Formula	Space group	Functional	Mean interband ε2 from 800 to 2500 nm
Ti₂AuB₂	Cmmm, orthorhombic	r²SCAN	25
LaRuSi	P4/nmm, tetragonal	r²SCAN	19
RhSnAs	P21/c	r²SCAN	32
CaCoGa₆	P4/mmm, tetragonal	r²SCAN	38
Ag₃Au₄Sn₂	P1̄, triclinic	r²SCAN	57
Ta₅NbPt₂	P4̄m2, tetragonal	r²SCAN	54
Ba₃Ga₂Si₃	Cmcm, orthorhombic	r²SCAN	16
NbPd₉Sb₂	P4/mmm, tetragonal	r²SCAN	43
La₄As₂PS	P2/m, monoclinic	r2SCAN+rVV10	0.55
TiSnBi	Fddd, orthorhombic	r²SCAN	46
Ti₂PS₂	R3̄m, rhombohedral	r2SCAN+rVV10	18
Hf₂Co	C2/m, monoclinic	r²SCAN	43
W₅Mo	Cmmm, orthorhombic	r²SCAN	23
NdOsSi₃	I4mm, tetragonal	r²SCAN	23
Ti₅MoIr₄	P4/mmm, tetragonal	r²SCAN	39
BaMgPd2	R-3m	r²SCAN	20